{"formula": "oxygen interstitial close to the amorphous HfO2/amorphous InGa3Zn2O8 interface", "case": "0.3 Å into the amorphous InGa3Zn2O8 from interface 1, bonded to 1 O + 2 Zn at charge +1, bonded to 2 Hf + 2 Zn at charge -2", "xc": "HISS", "remark": "one site in one model; includes a wider rearrangement of the stack; the same calculation in HSE06 missed its lab check", "0/-2 trap level above the valence band edge of amorphous InGa3Zn2O8 [eV]": 2.33}
{"formula": "interstitial In near the interface of amorphous Al2O3 on amorphous InGa3Zn2O8", "case": "1.7 Å into the amorphous InGa3Zn2O8 from interface 1, bonded to 5 O at charge +3, bonded to 3 O + 1 Zn at charge +1", "xc": "HSE06", "remark": "one site in one model; a metastable level; the glass itself may hold the carrier; includes a wider rearrangement of the stack; not converged with the cell's size; this method missed its lab check", "+2/+1 trap level above the valence band edge of amorphous InGa3Zn2O8 [eV]": 2.21, "conduction band minimum of amorphous InGa3Zn2O8 minus the (+2/+1) charge transition level [eV]": 0.65, "+2/+1 trap level above the valence band edge of amorphous Al2O3 [eV]": 1.96, "conduction band minimum of amorphous Al2O3 minus the (+2/+1) charge transition level [eV]": 3.48}